crystal  symmetry  case  method  near-Fermi-level density of states (DOS, window half-width ≈ 0.2 eV) [states/eV per atom]
Sc4CNO2  I4/mmm  (100) surface, 11.2 Å film  HISS  0.135